{"formula": "InGaZnO₄ (amorphous)", "case": "H atom (neighbours In at 1.73 Å (which has 4 O), Ga at 1.89 Å (4 O); nearest O at 2.35 and 2.48 Å) at interstitial H (charge -1; as H on metal; nearest metals In at 1.7 Å, Ga at 1.9 Å, Ga at 2.9 Å, In at 3.4 Å and In at 3.5 Å)", "xc": "HSE06 on r2SCAN geometries", "remark": "such values missed their lab check, which had only other elements; a learned potential made the glass; usually not the lowest form at this charge", "²H NMR quadrupolar coupling parameter C_Q [MHz]": 0.095, "quadrupolar asymmetry": 0.03}
{"formula": "amorphous mixed oxide of indium, gallium and zinc in the atomic proportions 3:1:1", "case": "O atom (bonded to 1 In and 3 Zn; 2.96 Å from the defect) at an O vacancy holding one H (charge -1; as H on metal; the missing O was bonded to 2 In and 1 Zn; nearest metals In at 1.6 Å, In at 2.1 Å, In at 2.2 Å, Zn at 2.6 Å and Zn at 3.1 Å)", "xc": "HSE06 on r2SCAN geometries", "remark": "such values missed their lab check; a learned potential made the glass; it may ionize in a larger cell; metals trap two of the electrons, and in HSE06 such forms are almost never as stable as charge +1", "¹⁷O quadrupolar coupling constant C_Q [MHz]": -3.57}
{"formula": "diamond (C)", "case": "Gd at a substitutional site, charge state -1", "xc": "DFT-r2SCAN", "gadolinium–carbon distance for the 4 closest carbon neighbors [angstrom]": 2.00, "Gd–C stretching force constant for the 4 nearest C neighbors [eV/Å²]": 29.5}
{"formula": "*CH₂NHC → *CHNHC + *H over Ru(10-11)", "xc": "RPBE//rev-vdW-DF2", "forward barrier Ea,fwd, referenced to the adsorbed reactant [eV]": 0.49}
{"formula": "monoclinic ZrO₂", "case": "Y on the Zr site, ground-state configuration in each charge state", "xc": "DFT-HSE06", "remark": "not checked against measurements", "lowest principal value of the defect elastic dipole, q = -1, Fermi energy at the valence-band maximum (expansion positive) [eV]": 5.2, "median eigenvalue of Pij for q = -1 and EF = Ev (positive = lattice expansion) [eV]": 8.3, "maximum eigenvalue of the elastic dipole tensor Pij for q = -1 and EF = E_VBM (positive = expansive) [eV]": 12.2}
{"formula": "the gas-phase reaction HCHO → CO + H2", "xc": "transition-state theory on ωB97M-V//PBE0-D3(BJ) with Lindemann falloff", "remark": "this method missed its lab check on main-group rates", "base-10 logarithm of the reaction rate constant in s⁻¹ at 300 °C in N₂ at 100 Pa": -20.6}
{"formula": "alpha-Al₂O₃", "sg": "R-3c", "case": "Al-site vacancy, charge -2, spin 1/2, about C1 symmetry, nucleus: O with 4 Al at 1.84 to 1.98 Å, 2.62 Å from the atom with the most spin", "xc": "DFT-HSE06", "oxygen-17 hyperfine interaction tensor eigenvalue closest to zero [MHz]": 2.27, "¹⁷O principal hyperfine coupling constant (middle by magnitude) [MHz]": 2.30, "¹⁷O A-tensor eigenvalue of largest magnitude [MHz]": -9.08, "core correction A1c to the ¹⁷O Fermi-contact hyperfine coupling [MHz]": 2.79}
{"formula": "indium gallium oxide (amorphous, 1 In per 1 Ga)", "case": "Ga atom (bonded to 5 O; 2.95 Å from the defect) at interstitial H (charge +1; as a hydroxyl; nearest metals In at 2.7 Å, In at 2.7 Å, In at 2.9 Å, Ga at 2.9 Å and In at 3.0 Å)", "xc": "HSE06 on r2SCAN geometries", "remark": "such values missed their lab check; a learned potential made the glass", "C_Q(⁷¹Ga) [MHz]": 19.8}
{"formula": "gaseous InH3(PH3)", "case": "name: trihydrido(phosphine)indium", "xc": "PBE0-D3(BJ)//ωB97X-D3(BJ)", "remark": "not checked against measurements", "first vertical ionization energy [eV]": 9.59, "adiabatic ionization energy (AIE) with the cation as a loose complex of fragments [eV]": 7.30, "adiabatic EA with the anion optimized to a complex of weakly interacting fragments [eV]": 0.28, "VDE (fragmented anion, loosely held together) [eV]": 1.33}
{"formula": "HfSiO₄", "sg": "I4₁/amd", "case": "pair made of an O-site vacancy and an O-site vacancy, charge state 0", "xc": "DFT-r2SCAN", "remark": "such values missed their lab check; the frozen core may make Si's shifts 10 to 20% too large", "initial-state Si 2p BE shift vs. pristine bulk (one atom, 0.9 Å from defect center) [eV]": -0.89, "initial-state Si 2p core-level shift (CLS) in binding energy vs. pristine bulk, mean over 2 atoms 4.7 Å from the defect centre [eV]": 0.13}
{"formula": "copper (111) (clean starting surface, added fluorine coverage 9.1 nm⁻²)", "case": "recoil ejection of CuF from the surface, kick along the outward normal to the group CuF as a whole with ligands that it shared with its neighbours, which has 9 Cu-Cu, 1 Cu-F and 2 F-Cu bonds to the surface and whose Cu lies 1.33 Å below the highest atom, 0.66 nm² cell at 0 K, one trajectory after a recoil of 6.213 eV", "xc": "r2SCAN molecular dynamics", "remark": "may be off, as the trajectory didn't conserve energy well", "maximum restoring force on CuF [eV/Å]": 2.45, "Δz(CuF) at peak force [angstrom]": 0.710, "emission angle θ with respect to the surface normal as the CuF comes clear [degrees]": 18, "translational kinetic energy of CuF parallel to the surface at the moment of escape [eV]": 0.07, "KE_rot + KE_vib of CuF as it clears the surface [eV]": 1.19, "Ek(slab) when the CuF gets clear of the surface [eV]": 0.29}
{"formula": "the aqueous cleavage of the Si-F bond of Si(SiH3)3-F (a cluster model of silicon after a halogen's etch) by water (helped by NH4⁺)", "case": "3 further explicit waters, etchant at 1 mol/L, an alternative to the lowest path found, associative path", "xc": "r2SCAN-D4/SMD//B3LYP-D4", "remark": "this method missed its lab check", "overall free-energy barrier ΔG‡ (25 °C, largest climb from the reactants or any earlier minimum) [kJ/mol]": 73.0}
{"formula": "wz-GaN:Li,Hf with 8.33% Li and 16.7% Hf as percentages of all cation sites", "case": "no applied stress, one SQS realization with cell contents Ga₃₆Hf₈Li₄N₄₈", "xc": "DFT-HSE06", "remark": "this method missed its lab check", "computed band gap Eg (counting any defect levels) [eV]": 2.36}
{"formula": "an isolated pair of neutral Cu and Ba atoms", "case": "lowest electronic state found, the interaction energy over the bare nuclei's repulsion", "xc": "scalar-relativistic r2SCAN", "remark": "not checked against measurements", "screening function χ at an internuclear separation of 1.3 Å": 0.00223, "screening function χ at an internuclear separation of 1.4 Å": 0.00154, "screening function χ at an internuclear separation of 1.5 Å": 0.00104, "screening function χ at an internuclear separation of 1.6 Å": 0.000691, "screening function χ at an internuclear separation of 1.8 Å": 0.000263, "screening function χ at an internuclear separation of 2 Å": 4.65e-05}
{"formula": "Rh₂Si", "sg": "Pnma", "case": "at the r2SCAN equilibrium geometry, lattice constants ordered b < a < c", "xc": "r2SCAN+SOC", "areal ballistic conductance for transport normal to the (001) plane [×10¹⁵ S/m²]": 0.541, "areal ballistic conductance for transport normal to the (100) plane [×10¹⁵ S/m²]": 0.475, "areal ballistic conductance for transport normal to the (010) plane [×10¹⁵ S/m²]": 0.464, "areal ballistic conductance for transport normal to the (110) plane [×10¹⁵ S/m²]": 0.470, "areal ballistic conductance for transport normal to the (101) plane [×10¹⁵ S/m²]": 0.508, "areal ballistic conductance for transport normal to the (011) plane [×10¹⁵ S/m²]": 0.500}
{"formula": "SiCl2CH3 adsorbed on Si-terminated MnP-type RhSi(011) (axes b < a < c)", "xc": "optB88-vdW//rev-vdW-DF2", "remark": "the same calculation in rev-vdW-DF2 missed its lab check; some starts fell apart, so it may be short-lived", "formation energy relative to CH₄(g), SiH₄(g), HCl(g) and H₂(g) [eV]": -2.63}
{"formula": "amorphous In-Ga oxide (In:Ga = 1:5)", "case": "O atom (bonded to 3 Ga; 2.65 Å from the defect) at interstitial H (charge -1; as H on metal; nearest metals Ga at 1.5 Å, Ga at 2.8 Å, Ga at 3.1 Å, Ga at 3.3 Å and In at 3.4 Å)", "xc": "DFT-r2SCAN", "remark": "not checked against measurements; a learned potential made the glass; usually not the lowest form at this charge; without the cell's charged background, about 0.2 eV higher per unit of positive charge; with the core hole its sign may differ", "initial-state O 1s core-level shift (CLS) from the mean O binding energy in the defect-free film [eV]": 0.02, "initial-state O 1s core-level binding energy shift relative to the same atom in the defect-free structure [eV]": -0.17}
{"formula": "loss of CO⁺ from gaseous FeCl(CO)₂⁺ to leave neutral FeCl(CO)", "xc": "ωB97M-V//ωB97X-D3(BJ)", "remark": "not checked against measurements", "dissociation energy at 0 K [eV]": 7.27}
{"formula": "gaseous TaBr2", "case": "name: tantalum dibromide", "xc": "binary-encounter-Bethe (BEB) theory on Hartree-Fock orbitals with an ωB97M-V threshold", "remark": "not checked against measurements; Hartree-Fock's electronic state may differ from DFT's; a ground state's spin is unsure", "50 eV total electron ionisation (EI) cross-section [Å²]": 13.6, "70 eV total electron ionisation (EI) cross-section [Å²]": 13.6, "100 eV total electron ionisation (EI) cross-section [Å²]": 12.6, "200 eV total electron ionisation (EI) cross-section [Å²]": 9.47, "500 eV total electron ionisation (EI) cross-section [Å²]": 5.33, "1000 eV total electron ionisation (EI) cross-section [Å²]": 3.18}
{"formula": "Ca-substituted polar orthorhombic Hf₀.₅Zr₀.₅O₂ with Ca on 3.12% of cation sites and 1.56% of the O sites vacant to compensate it", "case": "(001)-oriented film at +3% biaxial strain, single Zr₁₆Hf₁₅CaO₆₃ special quasirandom structure", "xc": "r2SCAN+rVV10", "effective coordination number of Ca": 5.9, "average bond length lav of Ca [angstrom]": 2.332, "effective coordination number of Hf": 6.4, "average bond length lav of Hf [angstrom]": 2.138, "effective coordination number of Zr": 6.4, "average bond length lav of Zr [angstrom]": 2.155}
{"formula": "RuAl", "sg": "Pm-3m", "case": "substrate-free layer, 3.13 nm thick, parallel to the (100) plane, 21 atomic planes, top and bottom surfaces terminated by aluminum", "xc": "RPBE on rescaled r2SCAN geometries", "remark": "this method missed its lab check on elements' work functions", "workfunction ϕ [eV]": 3.13}
{"formula": "alpha-cristobalite SiO₂ (101) surface carrying 4.9 × 10¹⁴ single silanols/cm²", "case": "band of the O-H stretch of OH bonded to Si (2 modes per cell) at the reacting site before the step O-H* + SiH3(NiPr2) → O-SiH3* + HNiPr2, 1.6 nm² surface cell", "xc": "rev-vdW-DF2", "remark": "such values missed their lab check in r2SCAN+rVV10", "mean harmonic wavenumber weighted by IR intensity [cm-1]": 3622}
{"formula": "polar orthorhombic HfO₂ whose cation sites are 6.25% La and 3.12% Si, with 1.56% of the O sites vacant to compensate", "case": "zero stress, single Hf₂₉La₂SiO₆₃ SQS, single domain, axis 1 ∥ long axis, axis 3 ∥ P (fluorite reference)", "xc": "DFT (LDA)", "remark": "not checked against measurements; a more distorted form of the stress-free polar phase is lower", "stiffness coefficient C44 [GPa]": 82, "stiffness coefficient C55 [GPa]": 78, "stiffness coefficient C66 [GPa]": 114}
{"formula": "diamond cubic Si", "sg": "Fd-3m", "case": "C on Si's site next to interstitial H, charge -1, C3v symmetry", "xc": "HSE06 at r2SCAN's lattice", "C–H bond length at the defect (64-site supercell, single k-point) [angstrom]": 1.133}
{"formula": "anatase cell of 8 TiO₂ units in which yttrium replaces 1 of the titanium atoms and fluorine replaces 1 of the oxygen atoms", "case": "lowest-energy ordering found, stress-free Cm structure, ideal anatase setting with a ≤ b, clamped single-domain response at 0 K", "xc": "r2SCAN+rVV10 with PBEsol's Born charges and ε∞", "remark": "this method missed its lab check; functionals give different space groups; the cell is polar, so this may be a frozen ferroelectric's response", "dielectric constant along b between fields of ±1 MV/cm": 117, "field-induced polarization along b at 1 MV/cm [μC/cm²]": 10.23, "stored energy density at 1 MV/cm along the b axis [J/cm³]": 3.94}
{"formula": "the intermediate in the aqueous cleavage of the In-O bond of In(OH)2(H2O)-OIn(OH)2(H2O) (a cluster model of In2O3) by HBr", "case": "3 further explicit waters, etchant at 1 mol/L, its parts already together, a path on which the metal first binds the new group; at this point: with the bond whole and a new group other than water on the metal", "xc": "ωB97M-V/SMD//B3LYP-D4", "remark": "a structure keeps a stray imaginary mode", "Wiberg bond order between the central In and the leaving O": 0.34, "IAO atomic charge at the In centre [e]": 1.40, "partial charge on the leaving oxygen from intrinsic atomic orbital analysis [e]": -0.90, "In–Br Wiberg index for the newly created bond": 0.65}
{"formula": "monoclinic HfO₂", "case": "pair made of an O-site vacancy and Al on the Hf site, charge +2, spin 1/2, on the O site with 3 Hf at a mean 2.08 Å, about C1 symmetry, nucleus: O with 3 Hf at 2.02 to 2.21 Å, 2.56 Å from the atom with the most spin", "xc": "r2SCAN on HSE06 geometries", "¹⁷O NQCC [MHz]": -1.22, "Voronoi spin population of the atom [electrons]": 0.064}
{"formula": "bare TiN(100) surface", "case": "MoCl5 adsorbed on a full inhibitor layer of hexafluoroacetylacetone (enol) (bound by Hhfac → C5HO2F6* + ½ H2; 2.8 per nm²), surface cell area 1.78 nm²", "xc": "optB88-vdW//r2SCAN+rVV10", "remark": "not checked against measurements; the adsorbed precursor is ionized, so this holds only at about one per cell", "energy change on adsorption of the intact molecule (negative if bound) [eV]": -0.82}
{"formula": "CuAl", "sg": "C2/m", "case": "Cu-rich by 0.2 at.%, β = 125°", "xc": "PBEsol + transition-state theory with r2SCAN vibrations", "remark": "the same calculation in r2SCAN missed its lab check on diffusion in compounds; leaves out a mechanism that could be faster; a lower path may exist", "activation energy for net-transport (non-tracer) diffusion of Al along the c axis at 300 °C [eV]": 1.74, "base-10 logarithm of the net-transport diffusion coefficient of aluminum along [001], as distinct from its tracer value, in cm²/s at 100 °C": -25.4, "base-10 logarithm of the net-transport diffusion coefficient of aluminum along [001], as distinct from its tracer value, in cm²/s at 300 °C": -17.3, "base-10 logarithm of the net-transport diffusion coefficient of aluminum along [001], as distinct from its tracer value, in cm²/s at 400 °C": -15.0}
{"formula": "(Zn, Nb) co-doped SrTiO₃ perovskite (1 Zn and 2 Nb on Ti sites per 8 f.u.)", "case": "stress-free P4 cell, most stable ordering found, pseudocubic frame with a ≤ b ≤ c", "xc": "DFT (LDA)", "remark": "the same calculation in r2SCAN+rVV10 missed its lab check; functionals give different space groups; the cell is polar, so this may be a frozen ferroelectric's response; omits the quantum motion that keeps real SrTiO3 non-polar", "a-axis soft-mode frequency [cm-1]": 69, "frequency of the b-polarised soft phonon [cm-1]": 69, "soft-mode wavenumber along c [cm-1]": 130, "proportion of the ionic dielectric response along a arising from the soft phonon": 0.79, "ratio of the soft-mode dielectric strength to the ionic permittivity along b": 0.79, "fraction of the c-axis ionic permittivity due to the soft mode": 0.34}
{"formula": "gaseous silicon tetraiodide (SiI4)", "case": "I atom (bonded to Si; one of 4 alike), free gas-phase molecule", "xc": "r2SCAN ΔSCF on r2SCAN+rVV10 geometries", "I 3d5/2 binding energy (referenced to the vacuum level, calibrated to one measured line) [eV]": 626.52, "I 3d5/2 XPS chemical shift referenced to the I atom bonded to H in the free HI molecule [eV]": -1.04, "initial-state component of the I 3d5/2 binding energy shift with respect to I bound to H in gaseous HI [eV]": 0.14, "final-state term of ΔBE(I 3d5/2) vs. gas-phase HI (reference I bonded to H) [eV]": -1.18}
{"formula": "NH₂ on Ni/Si-terminated NiSi(111)", "xc": "rev-vdW-DF2", "d_min(N–Si), adsorbate N to surface Si [angstrom]": 1.72, "N-H bond length of the adsorbed species [angstrom]": 1.02}